| formula | case | functional | remark | result |
|---|---|---|---|---|
| an O vacancy near the interface of amorphous Al2O3 on amorphous InGaZn4O7 | 3.7 Å into the amorphous InGaZn4O7 from interface 1, at a site bonded to 1 In + 3 Zn | TASK | one site in one model; not converged with the cell's size; a lower structure may be missing; the same calculation in HSE06 missed its lab check | transition level above valence band of amorphous InGaZn4O7 (+2/0) 1.07 eV |
| an O vacancy with added N near the interface of amorphous HfO2 on amorphous InGaZn4O7 | 2.7 Å into the amorphous InGaZn4O7 from interface 1 | DFT-r2SCAN | one site in one model; the glass itself may hold the carrier; the same calculation in HSE06 missed its lab check | transition level above valence band of amorphous InGaZn4O7 (0/-1) 1.17 eV |